hexagonal ReB2 (space group P63/mmc), C substituting for B, 1 in 16 | DFT-LDA (remark: doubtful: it includes the strain energy of another functional's geometry) | energy of substitution 1.5 eV